Computed values

Within r2SCAN + defect scattering theory, Hf on Au's site in Au in Fm-3m is found to have a residual resistivity in the dilute limit of 9.85 μΩ cm per at.%.
Within LAK + defect scattering theory, Ge on Si's site in ZrSi2 in Cmcm (the 4c Si site whose nearest neighbor is Si at 2.39 Å) (remark: not checked against measurements) is found to have a residual resistivity in the dilute limit (averaged over directions) of 0.287 μΩ cm per at.%.
Within PBEsol + defect scattering theory, interstitial O in Al8Mo3 in C2/m (cell with β = 101°) (remark: not checked against measurements; only the initial slope, as a whole at.% may add far less; may not be converged with the cell's size) is found to have a residual resistivity in the dilute limit (averaged over directions) of 12300 μΩ cm per at.%.
C substituting for Al in an off-center position in CuAl$_2$ in I4/mcm was studied in PBEsol + defect scattering theory (remark: not checked against measurements), where its residual resistivity in the dilute limit (averaged over directions) equals 9.92 μΩ cm per at.%.
Within PBEsol + defect scattering theory, interstitial N in Al4Ca in I4/mmm (remark: not checked against measurements) is found to have a residual resistivity in the dilute limit (averaged over directions) of 27.6 μΩ cm per at.%.
Within RPBE + defect scattering theory, the point defect Ti$_{\mathrm{Ru}}$ in Ru$_2$Al$_3$ in I4/mmm (remark: not checked against measurements) is found to have a residual resistivity in the dilute limit (averaged over directions) of 28.8 μΩ cm per at.%.
The point defect In$_{\mathrm{Mo}}$ in MoSi$_2$ in I4/mmm was studied in PBEsol + defect scattering theory (remark: not checked against measurements; only the initial slope, as a whole at.% may add far less; may not be converged with the cell's size), where its residual resistivity in the dilute limit (averaged over directions) equals 218 μΩ cm per at.%.
Within PBEsol + defect scattering theory, S on Cu's site in Cu in Fm-3m is found to have a residual resistivity in the dilute limit of 9.09 μΩ cm per at.%.